DFT results

Q: What does DFT-HSE06 give for potassium at the lithium position in trigonal LiNbO3 (remark: this charge state isn't settled)?
A: The nearest-neighbour K–O distance, charge state -1 is 2.31 Å and the off-center displacement of K (charge state -1) is 0.52 Å.

Q: What does DFT-r2SCAN give for interstitial K in HfZrO4 in P-1 (an ordered alloy)?
A: The nearest-neighbour K–O distance, charge state 0 is 2.26 Å.